DFT results

Q: What does DFT-HSE06 give for Pd adsorbed on free-standing single-layer 2H-WSe2?
A: The favored charge state with the Fermi energy at the gap centre is 0.00 e and the exclusively stable charge state is 0.00 e.

Task: estimate the r2SCAN+rVV10 result for Si interstitial inside the layer of free-standing monolayer 2H-MoSe2.
Answer: favored charge state with the Fermi energy at the gap centre 0.00 e

Task: estimate the rev-vdW-DF2 result for C on As's site in free-standing monolayer arsenene (buckled honeycomb).
Answer: favored charge state with the Fermi energy at the gap centre 0.00 e

Task: estimate the r2SCAN+rVV10 result for C at the Se site of monolayer SnSe in its puckered, phosphorene-type phase (free-standing).
Answer: favored charge state with the Fermi energy at the gap centre -1 e

Task: estimate the DFT-HSE06 result for Cl adsorbed on free-standing monolayer 1T-PtSe2.
Answer: favored charge state with the Fermi energy at the gap centre 0.00 e, upper limit of the stable charge-state range 1 e and q_min (stable charge states) -1 e

Task: estimate the r2SCAN+rVV10 result for O_Te–V_Te complex with both defects in the same Te plane of free-standing monolayer 2H-MoTe2.
Answer: favored charge state with the Fermi energy at the gap centre 0.00 e

Task: estimate the dielectric-dependent range-separated hybrid r2SCAN result for O on S's site beside O on S's site in the same plane in free-standing monolayer 2H-MoS2.
Answer: favored charge state with the Fermi energy at the gap centre 0.00 e, upper limit of the stable charge-state range 1 e and q_min (stable charge states) 0.00 e

Task: estimate the rev-vdW-DF2 result for Pd adsorbed on free-standing monolayer 1T-HfS2.
Answer: favored charge state with the Fermi energy at the gap centre 0.00 e